Simulation summary

Formula; Space group; Case; Functional; Remark; Result
double perovskite RuNiLa2O6; -; (010) surface, thickness t = 5.6 Å; PBEsol+DMFT; -; "largest lasting moment of a d shell in the paramagnet 1.810 μB; largest instantaneous moment of a d shell 1.997 μB"
InCuSrS3; P2_1/m, no. 11; -; HISS; -; mean electron mass 0.27 electron masses
TaOCl2Br; C2/m; neutral O vacancy, 30-atom cell, from the pure elements; vdW-DF2; doubtful: it includes the strain energy of another functional's geometry; defect formation energy 6.69 eV
Pb5SSe2Te2; I4mm, no. 107; (110) surface, thickness t = 8.8 Å; DFT (LDA); -; electron affinity 4.07 eV
chalcopyrite CuGaS2; I-42d; Te substituting for Cu, 1 in 8; r²SCAN+rVV10; doubtful: it includes the strain energy of another functional's geometry; substitution energy 3.43 eV
SnAl4Au3Y2; C222, no. 21; Zn incorporated on the Al sublattice (site 1 of 3), 1 in every 12 substituted; r²SCAN+SOC; doubtful: it includes the strain energy of another functional's geometry; substitution energy 0.68 eV
Zn3Y2Mg; P-3m1, no. 164; Sr incorporated on the Y sublattice (site 3 of 3), 1 in every 12 substituted; hybrid DFT (HSE06); -; substitution energy 0.96 eV
BaMgSnAs2; Cmc21; -; DFT-PBEsol; -; elastic Debye temperature 228.7 K
Ti2CN; P3m1; Hf substituting for Ti (site 6 of 6), 1 in 24; vdW-DF3-opt2; doubtful: it includes the strain energy of another functional's geometry; substitution energy 0.10 eV
ZnCd4S4Te; I-4m2, no. 119; -; PET-OMat-S (machine-learned potential); -; lowest optical phonon at the zone centre (negative if imaginary) 32.20 cm⁻¹
HfTeSe4; P2/m, no. 10; 2D sheet, layer number N = 1; DFT (LDA); -; electron affinity 4.85 eV
TlIn3ZrTe4; P-1; -; SCAN0; doubtful: it includes the strain energy of another functional's geometry; energy of mixing from Tl4ZrTe4 and In4ZrTe4 in the C2/m structure -4.408 meV/atom